Q: What does r2SCAN+rVV10 give for CaPbTe2 (space group R-3m)?
A: The bulk modulus is 43 GPa.